Computed values

Within r2SCAN+rVV10, CsGdCdSe3 [No. 63] is found to have a Vzz at the Cs nucleus of 4.82 ×10²¹ V/m², a Cs quadrupolar asymmetry parameter ηQ of 0.18, a magnitude of e²qQ/h at the Cs site of 0.399 MHz, a highest Cs NQR frequency of 0.085 MHz, a Vzz at the Gd nucleus of 7.38 ×10²¹ V/m² and a Gd quadrupolar asymmetry parameter ηQ of 0.47. Within r2SCAN+rVV10, Rb4AuH2F [No. 10] is found to have a Vzz at the F nucleus of -0.52 ×10²¹ V/m² and a F quadrupolar asymmetry parameter ηQ of 0.21. Within r²SCAN, Ag5Bi2F12 [No. 12] is found to have a Vzz at the Bi nucleus of 13.3 ×10²¹ V/m², a Bi quadrupolar asymmetry parameter ηQ of 0.57, a magnitude of e²qQ/h at the Bi site of 135 MHz and a highest Bi NQR frequency of 22.0 MHz. Within r2SCAN+rVV10, NaAgTeSe3 [No. 11] is found to have a Vzz at the Na nucleus of 0.25 ×10²¹ V/m², a Na quadrupolar asymmetry parameter ηQ of 0.95, a magnitude of e²qQ/h at the Na site of 0.626 MHz, a highest Na NQR frequency of 0.357 MHz, a Vzz at the Ag nucleus of -3.31 ×10²¹ V/m² and an Ag quadrupolar asymmetry parameter ηQ of 0.18.